Calculations on a neutral tantalum-site vacancy in TaVO5 (Pmc2_1, No. 26) (supercell of 28 atoms) with DFT (PBEsol) yield a mean outward NN displacement Δr around the defect of -0.005 Å and a maximum host-atom displacement of 0.807 Å.